DFT results

Compound; Theory; Binding energy (BE) [eV]
fourfold N beside Nb in HfO2, 5 nm on 3 nm of SiO2; HSE; 0.807